At the N12 level, SrMnBi2 in I-4m2, tetragonal shows a net magnetic moment of 0.00 μB per atom. According to HSE06, BaLi4Bi2 in R-3m, rhombohedral has a calculated smallest direct gap of 1.201 eV and a hole mass (harmonic mean over directions) of 0.231 m_e. At the r2SCAN+D3(BJ) level, AuCuBr6 in R-3, rhombohedral (remark: doubtful: it includes the strain energy of another functional's geometry) shows a formation energy of -0.32 eV per atom. At the HSE06 level, PdSn6 in P4/mmm, tetragonal shows a bulk modulus of 61 GPa.